{"formula": "tetragonal TaV5Ni2", "sg": "P-4m2", "xc": "HSE06", "remark": "doubtful: it includes the strain energy of another functional's geometry", "Ta3Ni–V3Ni mixing energy (Pm-3n endmembers as reference) [meV/atom]": 29.26}
{"formula": "orthorhombic TaV2Ni", "sg": "Ama2", "xc": "optB88-vdW", "remark": "doubtful: it includes the strain energy of another functional's geometry", "Ta3Ni–V3Ni mixing energy (Pm-3n endmembers as reference) [meV/atom]": 25.83}